- amorphous GaZnO_x (Ga/Zn = 1/5), O atom (bonded to 2 Ga and 1 Zn; 2.74 Å from the defect) at an O vacancy (charge 0; the missing O was bonded to 1 Ga and 2 Zn; nearest metals Ga at 1.6 Å, Zn at 1.6 Å, Zn at 1.7 Å, Zn at 3.2 Å and Ga at 3.3 Å): HSE06 on r2SCAN geometries (remark: such values missed their lab check; a learned potential made the glass) ¹⁷O quadrupolar coupling constant C_Q 5.80 MHz
- B2H6 on the 2×1 reconstructed Si(100) surface terminated by one H per dimer atom, associative (non-dissociative) adsorption at 0.85 nm⁻²: r2SCAN+rVV10 d_min(B_ads···H_surf), nonbonded 2.88 Å, largest-magnitude change in B-H bond length on adsorption (signed) 0.004 Å